Ge₂S₂SeTe [Pm], (100) biaxial strain, ε = +1.5% | HSE06+D3(BJ) | calculated E_gap: 0.00 eV
C15 PuNi₂ | DFT-HSE06 (remark: doubtful) | D(E) averaged from about 0.2 eV below to about 0.2 eV above E_F: 0.660 states/eV per atom | electron spin polarization in an energy window around E_F: 80.31 % | highest spin magnetic moment among all atomic sites: 5.145 μB